GaPd4 (space group Fdd2) by DFT-r2SCAN → mean Bader basin volume (Pd) 15.7 Å³, mean Bader basin volume (Ga) 11.9 Å³
PtAgTeO6 (space group C2/c) by DFT-HSE06 → sizes of the largest moments within atomic spheres (Ag) 0.53 μB
ReNiF6 (space group P-1) by r²SCAN+U+rVV10 → nearest neighbours (Re–F) 1.96 Å, nearest neighbours (Ni–F) 2.04 Å
PdAgRbCl6 (space group P312) by r²SCAN+rVV10 → mean electron effective mass 6.60 m_e